Simulation summary

| compound | case | method | remark | result |
|---|---|---|---|---|
| c-In2O3 | nearest-neighbor C_{O}–Sn_{In} pair, most stable configuration of each charge state | HSE | the pair may not be bound; the supercell may bias an open shell's anisotropy; its two charges lie on unlike sites or axes; not checked against measurements | defect level E(+2/0) − E_v, hydrostatic strain with ΔV/V₀ = -1.5% 2.319 eV; defect level E(+2/0) − E_v, hydrostatic strain with ΔV/V₀ = +1.5% 2.346 eV; (+2/0) transition level above the valence band maximum under -2% biaxial (001) in-plane strain, for the lowest-energy orientation 2.374 eV; (+2/0) transition level above the valence band maximum under +2% biaxial (001) in-plane strain, for the lowest-energy orientation 2.391 eV; CTL (+2/0) from the valence band edge at -1% strain, [110] uniaxial loading, most favourable orientation 2.362 eV; CTL (+2/0) from the valence band edge at +1% strain, [110] uniaxial loading, most favourable orientation 2.365 eV |
| elementary step SiHCl3(ads) → SiHCl2(ads) + Cl(ads) on PF3-precovered (2.9 nm⁻²) δ-Ni2Si(100) with Ni termination, indexed in the b < a < c setting | surface cell area 1.05 nm² | harmonic transition-state theory on r2SCAN+rVV10//rev-vdW-DF2 | the same calculation in rev-vdW-DF2 missed its lab check on clean surfaces' barriers; the layer rearranges into a higher form than its reference, and a lower one may exist | 300 °C reverse rate constant per site at unit coverages, log10(k/s⁻¹) 0.7; log10(reaction probability per collision from the gas) at 300 °C, site blocking by the layer ignored 0.0 |